DFT (r2SCAN) gives the dysprosium magnesium silicide Dy2MgSi2 [P4/mbm] a shear modulus of 65.3 GPa, a Young's modulus of 155 GPa, a Poisson ratio of 0.19, a density of 6.25 g/cm³, a hydrostatic bulk modulus of 83.0 GPa and a universal anisotropy index of 0.48. DFT (r2SCAN) gives CsCl-type LuHg [Pm-3m] a shear modulus of 33.7 GPa, a Young's modulus of 88.9 GPa, a Poisson ratio of 0.32, a density of 13.2 g/cm³, a hydrostatic bulk modulus of 81.6 GPa and a universal anisotropy index of 0.86. DFT (r2SCAN) gives the cesium dysprosium molybdenum oxide CsDyMo2O8 [P2/c] a shear modulus of 15.7 GPa, a Young's modulus of 41.6 GPa, a Poisson ratio of 0.32, a density of 5.28 g/cm³, a hydrostatic bulk modulus of 36.4 GPa and a universal anisotropy index of 1.7. r2SCAN+rVV10 predicts that Sr2Pd2Bi intermetallic [Immm] has a shear modulus of 21.5 GPa, a Young's modulus of 57.7 GPa, a Poisson ratio of 0.34, a density of 7.71 g/cm³, a hydrostatic bulk modulus of 58.6 GPa and a universal anisotropy index of 1.6. DFT (r2SCAN) predicts that CrMnFeAl intermetallic [R3m] has a shear modulus of 60.5 GPa, a Young's modulus of 152 GPa, a Poisson ratio of 0.26, a density of 6.11 g/cm³, a hydrostatic bulk modulus of 104 GPa and a universal anisotropy index of 6.1. DFT (r2SCAN) gives ZrVW [Imma] a shear modulus of 49.5 GPa, a Young's modulus of 136 GPa, a Poisson ratio of 0.37, a density of 10.3 g/cm³, a hydrostatic bulk modulus of 175 GPa and a universal anisotropy index of 0.19. DFT (r2SCAN) predicts that Cs3Pb2(CO3)3I [C2/m] has a shear modulus of 8.0 GPa, a Young's modulus of 20.9 GPa, a Poisson ratio of 0.30, a density of 4.67 g/cm³, a hydrostatic bulk modulus of 15.5 GPa and a universal anisotropy index of 1.2. r2SCAN+rVV10 predicts that C11H8O4 [P-1] has a shear modulus of 6.5 GPa, a Young's modulus of 16.7 GPa, a Poisson ratio of 0.29, a density of 1.56 g/cm³, a hydrostatic bulk modulus of 12.5 GPa and a universal anisotropy index of 6.6.